First-principles data

| crystal | symmetry | theory | result |
|---|---|---|---|
| C3H11N6O3PS2 | P-1 | r2SCAN+rVV10 | ΔE$_f$ -0.57 eV atom⁻¹ |
| Co$_4$Ge$_2$ScSn$_4$ | I$\bar{4}$2m, tetragonal | DFT-r2SCAN | maximum ρλ over the transport axes 25.7 ×10⁻¹⁶ Ω m²; current spin polarization 31 % |
| Al$_2$Ga$_2$Zn | Ibam, orthorhombic | DFT-r2SCAN | interband contribution to ε$_2$ at 0.5 eV 121; interband contribution to ε$_2$ at 0.75 eV 105; interband contribution to ε$_2$ at 1 eV 94; interband contribution to ε$_2$ at 1.25 eV 81; interband contribution to ε$_2$ at 1.5 eV 51; interband contribution to ε$_2$ at 2 eV 36 |
| Al$_7$Mg$_{12}$Sr$_2$ | P$\bar{3}$, trigonal | DFT-r2SCAN | interband contribution to ε$_2$ at 0.5 eV 53; interband contribution to ε$_2$ at 0.75 eV 36; interband contribution to ε$_2$ at 1 eV 48; interband contribution to ε$_2$ at 1.25 eV 48; interband contribution to ε$_2$ at 1.5 eV 48; interband contribution to ε$_2$ at 2 eV 30 |
| F$_{10}$SbTa | P$\bar{1}$, triclinic | r2SCAN+rVV10 | size of the Sb NMR quadrupolar coupling C$_Q$ 139 MHz; highest Sb NQR frequency 38.3 MHz |
| Ga$_4$Ir$_2$Sc$_3$ | C2/m, monoclinic | DFT-r2SCAN | plasma energy 3.76 eV; root-mean-square Fermi velocity 4.64 ×10⁵ m/s; interconnect figure of merit ρλ 17.5 ×10⁻¹⁶ Ω m²; lowest Drude plasma frequency 3.40 eV; largest principal plasma frequency 4.21 eV; ρ$_{0λ}$ along the best axis 14.9 ×10⁻¹⁶ Ω m² |
| Ba3InRuIrO9 | P63mc | DFT-r2SCAN | average Bader volume of Ba 22.2 Å3; average Bader volume of In 10.7 Å3; average Bader volume of Ru 9.7 Å3; average Bader volume of Ir 11.5 Å3; average Bader volume of O 12.5 Å3 |
| Rb2IBr8 | P-1 | r2SCAN+rVV10 | m$_e$* 8.30 mₑ |
| In$_3$Pd$_2$Rh | P4/mmm, tetragonal | DFT-r2SCAN | interband contribution to ε$_2$ at 0.5 eV 59; interband contribution to ε$_2$ at 0.75 eV 39; interband contribution to ε$_2$ at 1 eV 18; interband contribution to ε$_2$ at 1.25 eV 8.9; interband contribution to ε$_2$ at 1.5 eV 6.7; interband contribution to ε$_2$ at 2 eV 7.3 |
| Ag$_2$Ga$_2$STe$_3$ | C2, monoclinic | r2SCAN+rVV10 | m$_e$* at 7° from a 0.10 mₑ; electron effective mass at 7° from c* 0.13 mₑ; m$_e$*[010] 0.13 mₑ |
| Ag$_3$Au$_2$In$_2$ | C2/m, monoclinic | DFT-r2SCAN | elastic stiffness constant C$_{11}$ 126 GPa; elastic stiffness constant C$_{12}$ 94.7 GPa; elastic stiffness constant C$_{13}$ 81.8 GPa; elastic stiffness constant C$_{22}$ 112 GPa; elastic stiffness constant C$_{23}$ 88.3 GPa; elastic stiffness constant C$_{33}$ 94.6 GPa |
| In$_3$IrSn | C2/m, monoclinic | DFT-r2SCAN | per-atom electron population of the occupied Sn(5s) states 1.4; occupied Sn 5s band center relative to the Fermi level -7.18 eV; per-atom electron population of the occupied Sn(5p) states 2.4; occupied Sn 5p band center relative to the Fermi level -3.27 eV |